1. Si2N2O [Cmc21], Ni-for-Si substitution, charge +1, spin 5/2, about C1 symmetry, nucleus: N with 2 Si at 1.75 Å and 1 Ni at 1.89 Å, 1.89 Å from the atom with the most spin, mean of 2 alike: HSE06 isotropic ¹⁴N hyperfine coupling a 12.4 MHz, axial ¹⁴N hyperfine coupling b (A∥ = a + 2b) 5.73 MHz, quadrupole coupling eQVzz/h of ¹⁴N 3.31 MHz, field-gradient asymmetry η 0.17, net spin on the atom (in its Voronoi cell) 0.787 electrons, net s spin on the atom (in its PAW sphere) 0.030 electrons
2. GaAs, Mg-for-Ga substitution next to As on the Ga site, charge -1, atom: As with 4 As at 2.50 to 2.62 Å, part of the defect: r2SCAN ΔSCF (remark: such values missed their lab check; one k-point can split like atoms by about 0.3 eV) core-level As 3d binding-energy shift (relative to the perfect crystal) 0.53 eV, initial-state part of the As 3d shift (relative to the perfect crystal) 0.66 eV, final-state (screening) part of the As 3d shift (relative to the perfect crystal) -0.13 eV
3. alpha-Al2O3 [R-3c], Mg on Al's site next to N on O's site, charge -1, spin 1/2, about C1 symmetry, nucleus: O with 3 Al at 1.82 to 1.92 Å and 1 Mg at 1.97 Å, 2.88 Å from the atom with the most spin: DD-PBE0 on HSE06 geometries isotropic ¹⁷O hyperfine coupling a -8.95 MHz, axial ¹⁷O hyperfine coupling b (A∥ = a + 2b) -3.33 MHz, quadrupole coupling eQVzz/h of ¹⁷O 2.40 MHz, net spin on the atom (in its Voronoi cell) 0.019 electrons
4. amorphous Ti30Al45N25, melt-quenched, atoms at rest: r2SCAN + Kubo-Greenwood on PBEsol geometries (remark: this method missed its lab check on glasses; its elements have begun to separate, so it may depend on the cell's size; a learned potential made the glass) residual resistivity 197 μΩ cm
5. glassy GeSe2, one CO molecule, lowest-energy solute site in one amorphous cell, centred 3.29 Å from the nearest atom of the solute-free host, minimum solute–host separation r(C–Se) = 3.41 Å: r2SCAN on r2SCAN+rVV10 geometries (remark: not checked against measurements; a learned potential made the glass) solution energy (from the free gas, negative if bound) -0.03 eV
6. ordered Mg0.125Zn0.875Se [F-43m], Mn interstitial, ordered alloy, elemental reference states for all atomic chemical potentials: r2SCAN with HSE06 band edges (remark: a lower state may be missing; not checked against measurements) formation energy with Fermi level in mid gap 0.90 eV, most stable charge with Fermi level in mid gap 2 e
7. [Hf(C6H5O)(OH)(H2O)6]²⁺ dissolved in water, dodecahedral, singlet, ligand bound by 1 phenolic O; ligand, in any protonation state: phenolate: ωB97M-V/SMD//B3LYP-D4 with no outer waters Wiberg bond order from Hf to the ligand's phenolic O 0.76, Wiberg bond order from Hf to hydroxide 0.84, lowest Wiberg bond order from Hf to water 0.30, highest Wiberg bond order from Hf to water 0.36
8. adsorbate-free Ta(110), band of the skeletal bend at CH bonded to two C and Ru (the lower in wavenumber of 2 such; 2 modes per cell) at the reacting site after the step RuCp2 → Ru(C5H5)* + C5H5*, slab model with a cell area of 1.2 nm²: PBEsol (remark: not checked against measurements; the product may have lower forms) infrared intensity (per cell, field normal to the surface) 0.0 km/mol
9. freestanding Hf0.5Zr0.5O2 membrane with (110) faces and 8 cation layers, derived from the monoclinic P21/c polymorph, Hf and Zr on alternating planes, each surface covered with 1 HCl per 38 Å² cell: PBEsol on r2SCAN+rVV10 geometries (remark: not checked against measurements; sensitive to the arrangement of H) magnitude of the difference between its faces' vacuum levels 0.12 eV
10. amorphous In-Zn oxide (In:Zn = 1:3), hydroxyl's O at interstitial H (charge +1): LAK ΔSCF on r2SCAN geometries (remark: a learned potential made the glass; without the cell's charged background, about 0.2 eV higher per unit of positive charge; some sites include a lasting rearrangement of the glass) core-level O 1s binding-energy shift (relative to its element's mean in the defect-free film, mean over the 12 sites where it's bonded to 3 Zn) 1.60 eV
11. rhombohedral YOF, Cr-for-Y substitution: r2SCAN with HSE06 band edges (remark: less sure for a partly filled d or f shell; a charge may not be stable; the carriers may be the host's own; the host's gap may be too narrow; this method missed its lab check) transition level above valence band (-2/-3) 6.62 eV, transition level below conduction band (-2/-3) 0.02 eV
12. intermediate of the gas-phase ligand exchange NbCp(CO)4 + AlH3 → NbH(CO)4 + AlH2Cp, spin singlet, original and newly formed bonds coexisting: ωB97X-D3(BJ) Al-C distance (bond that the reaction forms) 2.12 Å, Al-C Mayer bond order (bond that the reaction forms) 0.69
13. an extra Mn atom in fluorosilicate glass (SiOF) with 7% F, charge 0, mean over cells: r2SCAN (remark: the glass is a bond-switching model; charge or spin leaves the guest in some cells) Bader charge of Mn (at the transition state of migration) 1.34 e, net spin moment (at the transition state of migration) 5 μB, distance from Mn to its nearest atom (at the transition state of migration) 1.91 Å, strain energy of the glass (at the transition state of migration) 7.38 eV
14. hydrolysis of the Si–O bond in the SiO2 cluster model Si(OSiH3)2(OH)-OH by H2O in aqueous solution, associative route in pure H₂O, 3 explicit waters in addition to the reactants: LC-ωPBE-D3(BJ)/SMD//B3LYP-D4 (remark: this method missed its lab check) Gibbs energy barrier at 25 °C (largest rise from the reactants or any minimum reached first) 89.4 kJ/mol, log10 of the Eyring rate per bond in s⁻¹ (25 °C, in pure water) -2.9
15. amorphous In-Zn-O with In:Zn = 1:2, O atom (of a hydroxyl; neighbours Zn at 2.07 Å (which has 5 O), In at 2.25 Å (5 O), In at 2.26 Å (4 O); H at 0.993 Å; 0.99 Å from the defect) at interstitial H (charge -1; as a hydroxyl; nearest metals Zn at 2.4 Å, Zn at 2.4 Å, Zn at 2.4 Å, Zn at 2.4 Å and In at 2.5 Å): r2SCAN (remark: not checked against measurements; a learned potential made the glass; it may ionize in a larger cell; metals trap two of the electrons, and in HSE06 such forms are almost never as stable as charge +1; without the cell's charged background, about 0.2 eV higher per unit of positive charge; with the core hole its sign may differ) initial-state O 1s binding-energy shift (relative to its element's mean in the defect-free film) 0.82 eV, initial-state O 1s binding-energy shift (relative to the same atom without the defect) 0.64 eV
16. h-BN [P63/mmc], B vacancy next to an O-for-N substitution, at the measured lattice, charge 0, spin 1, about C2v symmetry, nucleus: N with 3 B at 1.44 to 1.45 Å, 2.37 Å from the atom with the most spin, mean of 2 alike: DD-PBE0 on HSE06 geometries isotropic ¹⁴N hyperfine coupling a 6.92 MHz, axial ¹⁴N hyperfine coupling b (A∥ = a + 2b) 1.40 MHz, quadrupole coupling eQVzz/h of ¹⁴N -0.33 MHz, net spin on the atom (in its Voronoi cell) 0.042 electrons